Calculated properties

- Mo2PtNi [Pmmm]: GGA-PBEsol energy of formation -0.16 eV/atom
- In2BN2As [Imm2]: PET-MAD-S 1.6 (machine-learned potential) shear modulus (Hill average) 45.89 GPa, Young's modulus (Hill average) 122.4 GPa, Poisson's ratio (Hill average) 0.333, longitudinal speed of sound in a polycrystal 5.349 km/s, transverse speed of sound in a polycrystal 2.674 km/s, elastic Debye temperature 363.7 K
- Al4Se3S [P3m1]: PBE+D3(BJ) mean electron mass 0.76 m_e
- MnFeAs [P4/nmm]: GGA-PBEsol energy of formation -0.19 eV/atom